Simulation summary

Sc₄Rb₃CsS₈ [R3m, no. 160] was studied in r2SCAN meta-GGA, where its alloy formation enthalpy from the R3m parent compounds CsScS₂ and RbScS₂ equals 4.207 meV per atom.
Within WC, Sc₂RbCsS₄ [Pm, no. 6] (remark: doubtful: it includes the strain energy of another functional's geometry) is found to have an alloy formation enthalpy from the R3m parent compounds CsScS₂ and RbScS₂ of 4.213 meV per atom.